Compound, Symmetry, System, Theory, Remark, Result
"In-Ga-Zn oxide (amorphous, 2:3:1 metal atomic ratio)", -, "O atom (bonded to 2 In and 1 Ga; 2.99 Å from the defect) at an O vacancy holding one H (charge +1; as H on metal; the missing O was bonded to 2 In and 1 Ga; nearest metals Ga at 1.9 Å, In at 1.9 Å, In at 2.5 Å, Ga at 2.9 Å and Zn at 3.0 Å)", LAK on r2SCAN geometries, such values missed their lab check; a learned potential made the glass, NQCC C_Q for ¹⁷O 3.75 MHz
amorphous SiO2 with a surface OH density of 4.1 nm⁻², -, "etch step (*O)SiF3 + CHF3(g) → *OCHF2 + SiF4(g) (CHF3 breaking the last Si-O back bond; once the site has reacted with 2 HF), Si site with initial Si-F bond lengths of 1.56, 1.57 and 1.57 Å and Si-O of 1.60 Å, cleavage of the 1.60 Å bond, 1.45 nm² surface cell", HSE06-D3(BJ)//r2SCAN+rVV10 with a ωB97M-V cluster correction, "not checked against measurements; one patch of a glass that a learned potential made; one site of one small amorphous model; the surface is metastable, as it has a lower form", reactant adsorption energy (negative if bound) -0.27 eV; ΔE_rxn with reactants and products at infinite separation 0.23 eV; energy of the adsorbed products relative to the separated reactants -0.10 eV
zinc-blende ZnSe, F-43m, "defect pair of hydrogen in an interstitial position and a lithium substitutional on zinc (H(i)–Li(Zn)), charge state 0, C_3v symmetry", HSE06 at r2SCAN's lattice, the cell may be too small, defect bond length d_H-Se from a single-k-point calculation in the 64-site supercell 1.466 angstrom; defect bond length d_Li-H from a single-k-point calculation in the 64-site supercell 2.215 angstrom
bilayer of HfSSe (Se-Hf-S from the bottom) on HfSSe (S-Hf-Se from the bottom) in AbC AbC stacking, -, "stacking listed bottom to top, anions in uppercase", DFT-LDA, not checked against measurements, valence band edge referenced to the upper vacuum level -5.759 eV; conduction band minimum relative to the top vacuum level -5.335 eV
Rh(111) (clean), -, "band of the rock of CH3 bonded to Al and Rh (the higher in wavenumber of 2 such; one mode per cell) at the reacting site after the step AlMe3 → AlMe2* + Me*, cell area 1.0 nm²", DFT (PBEsol), such values missed their lab check in r2SCAN+rVV10; the product may have lower forms, band position (harmonic approximation) 691 cm^-1
Ni diffusion in fcc Al along the Σ3 (112) symmetric tilt grain boundary with tilt axis [1-10], -, -, RPBE, the same calculation in r2SCAN missed its lab check; may depend on the cell's width, "Arrhenius activation energy for diffusion along [11-1], including any point-defect formation term 1.29 eV; activation energy difference relative to bulk diffusion, along the easiest direction -0.74 eV; lowest grain-boundary diffusion activation energy relative to bulk, including the segregation energy -1.27 eV"
GaAs (F-43m) with Sn on 3.12% of the As sites (6.9×10²⁰ cm⁻³), -, "periodic array of neutral dopants, at the undoped r2SCAN lattice, no spin-orbit coupling", HSE06 on r2SCAN geometries, this method missed its lab check, Burstein–Moss shift of the undoped host at the same hole concentration in the rigid-band approximation 0.437 eV; optical effective mass of the undoped host at the same hole concentration in the rigid-band approximation 0.403 m0; unscreened intraband plasma energy ħω_p of the dopant-free host with the Fermi level rigidly shifted to the same hole density 1.53 eV
alpha-GaN, -, "defect pair of a magnesium substitutional on gallium and a cadmium substitutional on gallium (Mg(Ga)–Cd(Ga)), charge 0, spin 1, about Cs symmetry, nucleus: N with 2 Ga at 1.92 Å, 1 Mg at 2.06 Å and 1 Cd at 2.21 Å, with the most spin", HSE06 hybrid DFT, -, local p-channel spin population (PAW-sphere projection) 0.439 electrons